Simulation summary

Crystal; Symmetry; Theory; Remark; Enthalpy of formation [eV/atom]; experiment
W6Ta5Ti; Immm, #71; r²SCAN+SOC; -; -0.05; -
Hg4CdS5; I-4, #82; LDA; doubtful: it includes the strain energy of another functional's geometry; -0.40; -
ZnAgSrSi2; I-4m2, #119; BLYP; doubtful: it includes the strain energy of another functional's geometry; -0.23; -
La6SbBi5; C2/m, #12; rev-vdW-DF2; doubtful: it includes the strain energy of another functional's geometry; -1.10; -
AgW; Cmme, #67; MACE-MPA-0 (machine-learned potential); -; 0.34; -
Hf4AuGaN2; P-6m2; PBEsol; -; -1.20; -
TiCrSiN; R3m, #160; PET-OMat-S (machine-learned potential); -; -0.71; -
Ga2CaSiN4; I-42m, #121; r²SCAN; -; -0.93; -
SnZrO4; I41/a, #88; PBEsol; -; -2.56; -
NbTeSeI2; C2/m, #12; rev-vdW-DF2; -; -0.67; -
Al2Ca3O6; I4/mmm, #139; HSE06; -; -3.06; Al2Ca3O6 (Pa-3): formation enthalpy = -861 kcal/mol, or -3.39 eV/atom (298 K)
Co5Zr4Sc; P4/mmm, #123; HSE06; doubtful: it includes the strain energy of another functional's geometry; -0.52; -